HSE06 run on Zn-La-Pt-Al compound ZnLaPt₂Al₂ (P3̄m1) finished: lowest optical phonon at the zone centre (negative if imaginary) = 63.44 cm⁻¹
PBEsol run on SrLuAgSe3 (Cmcm) finished: elastic Debye temperature = 202.2 K, hole mass (harmonic mean over directions) = 0.342 m_e
HISS run on Pd-In-Ti compound Pd₂InTi (P4/mmm) finished: density of states within about 0.2 eV of the Fermi level = 0.268 states/eV per atom, mean Fermi velocity = 6.091 10⁵ m/s
PBEsol run on strontium aluminate (Pnma) finished: lowest optical phonon at the zone centre (negative if imaginary) = 103.2 cm⁻¹, mean electronic relative permittivity = 3.691, long-wavelength refractive index (mean over directions) = 1.921; vs observed: SrAl2O4 (P21): refractive index 1.649 (at 589 nm, least principal value)
r2SCAN run on IrRhCdPb (F-43m) finished: density of states within about 0.2 eV of the Fermi level = 0.657 states/eV per atom, mean Fermi velocity = 3.626 10⁵ m/s
SCAN0 run on scandium indium sulfide ScInS₂ (R3̄m), under biaxial strain of -0.5% in the (0001) plane finished: calculated band gap = 1.70 eV
LDA run on Be5Cu (F-43m) finished: lowest optical phonon at the zone centre (negative if imaginary) = 255.8 cm⁻¹
HSE06 run on gadolinium gold fluoride GdAuF₆ (R3̄) finished: net magnetic moment = 0.62 μB/atom